Simulation summary

We ran SG4 on the (110) surface of Y3Au2Ga (P4/mmm) (10.0 Å film) and found that its electronic density of states near the Fermi level (within about 0.2 eV) is 0.721 states/eV per atom.
We ran r²SCAN+SOC on Zr6GeBi2 (P-62m) and found that its electronic density of states near the Fermi level (within about 0.2 eV) is 0.440 states/eV per atom.
When TaAl (P63/mmc) is calculated with r²SCAN+SOC, the electronic density of states near the Fermi level (within about 0.2 eV) is 0.432 states/eV per atom and the mean magnitude of the group velocity on the Fermi surface is 5.949 10⁵ m/s.
We ran DFT-r2SCAN on the Pd-Cu compound PdCu5 (Cmmm) and found that its electronic density of states near the Fermi level (within about 0.2 eV) is 0.291 states/eV per atom.
We ran DFT-PBEsol on the (100) surface of La2ScGe2 (P4/mbm) (7.5 Å film) and found that its electronic density of states near the Fermi level (within about 0.2 eV) is 1.286 states/eV per atom.
When the (001) surface of Pt2Pd5 (C2/m) (6.1 Å film) is calculated with WC, the electronic density of states near the Fermi level (within about 0.2 eV) is 1.860 states/eV per atom.
When the (101) surface of Mg-Ir-Cu compound Mg4IrCu (P4/mmm) (film 9.1 angstroms in thickness) is calculated with DFT-PBEsol, the electronic density of states near the Fermi level (within about 0.2 eV) is 0.415 states/eV per atom.
When the (001) surface of AgAuTe (silver gold telluride) (C2/m) (film 11.1 angstroms in thickness) is calculated with DFT-PBEsol, the electronic density of states near the Fermi level (within about 0.2 eV) is 0.249 states/eV per atom.
We ran r²SCAN+SOC on the (010) surface of Sc6GeS5 (C2/m) (16.5 Å film) and found that its electronic density of states near the Fermi level (within about 0.2 eV) is 0.496 states/eV per atom.
We ran MS-PBEl on the (10-11) surface of V-Mo compound VMo6 (R-3m) (film 11.2 angstroms in thickness) and found that its electronic density of states near the Fermi level (within about 0.2 eV) is 0.637 states/eV per atom.
We ran vdW-DF-cx on the (110) surface of Ti-Ru-Sn compound Ti4Ru5Sn (P4/mmm) (film 8.7 angstroms in thickness) and found that its electronic density of states near the Fermi level (within about 0.2 eV) is 0.647 states/eV per atom.
When the (110) surface of Pd4AgO8 (palladium silver oxide) (C2/m) (film 10.4 angstroms in thickness) is calculated with DFT-HSE06, the electronic density of states near the Fermi level (within about 0.2 eV) is 0.425 states/eV per atom.
When the (100) surface of Rh-Pt-Zn compound RhPt2Zn (I4/mmm) (film 5.8 angstroms in thickness) is calculated with DFT-PBEsol, the electronic density of states near the Fermi level (within about 0.2 eV) is 0.955 states/eV per atom and the maximum site-projected spin moment is 0.000 μB.
When the (0001) surface of RhAl3 (P63/mmc) (3.9 Å film) is calculated with DFT-HSE06, the electronic density of states near the Fermi level (within about 0.2 eV) is 0.796 states/eV per atom.
We ran SG4 on the (100) surface of Ti-Ta compound TiTa (P4/nmm) (film 11.4 angstroms in thickness) and found that its electronic density of states near the Fermi level (within about 0.2 eV) is 1.548 states/eV per atom.
We ran DFT-PBEsol on the (001) surface of Ti2TaCo3 (Imma) (17.6 Å film) and found that its electronic density of states near the Fermi level (within about 0.2 eV) is 0.911 states/eV per atom.